r²SCAN gives AgPt15Si8 (I-4m2) a D_calc of 14.47 g/cc, an E_hull (compound itself excluded from the hull) of 37 meV/atom, a cohesive energy of 5.92 eV/atom and an electronic density of states at the Fermi level N(E_F) of 0.23 per eV per atom.